DFT results

Crystal & Space group & Method & Remark & Result & observed \\
\hline
chalcopyrite BCuSe$_{2}$ & - & hybrid DFT (HSE06) & - & calculated minimum vertical gap between the valence and conduction bands 2.36 eV & - \\
monoclinic N$_{3}$WY & C2/c, monoclinic & hybrid DFT (HSE06) & - & calculated minimum vertical gap between the valence and conduction bands 3.55 eV; calculated fundamental gap including spin–orbit effects 3.37 eV & - \\
NdPa2O6 & P-3m1 & hybrid DFT (HSE06) & 4f levels left out & calculated minimum vertical gap between the valence and conduction bands 0.95 eV & - \\
Ag2Ga2SeS3 & C2 & hybrid DFT (HSE06) & - & calculated minimum vertical gap between the valence and conduction bands 2.03 eV; calculated fundamental gap including spin–orbit effects 2.02 eV & - \\
rhombohedral AsCuGeS & R3m, rhombohedral & HSE06+D3 & - & calculated minimum vertical gap between the valence and conduction bands 0.54 eV; calculated fundamental gap including spin–orbit effects 0.53 eV; density ρ 5.19 g/cm^3; energy relative to competing phases -23 meV per atom & - \\
HgCd4S5 & R3m & HSE06+D3 & - & calculated minimum vertical gap between the valence and conduction bands 1.58 eV; calculated fundamental gap including spin–orbit effects 1.57 eV; density ρ 5.48 g/cm^3; energy relative to competing phases 4 meV per atom & HgCd4S5 (phase not stated): density = 5.492 g/cm³ (orthorhombic, X-ray density from lattice parameters) \\
tetragonal HgMgP$_{4}$Sn$_{2}$ & I$\bar{4}$, tetragonal & hybrid DFT (HSE06) & - & calculated minimum vertical gap between the valence and conduction bands 1.35 eV & - \\
trigonal BaMg$_{2}$Sb$_{2}$ & P$\bar{3}$m1, trigonal & hybrid DFT (HSE06) & - & calculated minimum vertical gap between the valence and conduction bands 2.11 eV & - \\